Calculated properties

formula; system; method; remark; lowest unoccupied level of the slab (after the step, with any gaseous product gone, relative to vacuum) [eV]
chlorine-terminated Si(111) surface; "reaction GeH4(g) + Cl* → GeH3* + HCl(g) (exchange with a surface group; the two bonds swap partners) at a surface Si atom, A_cell = 1.15 nm²"; r2SCAN+rVV10; its k-points omit Γ, so the gap may be too wide; -4.63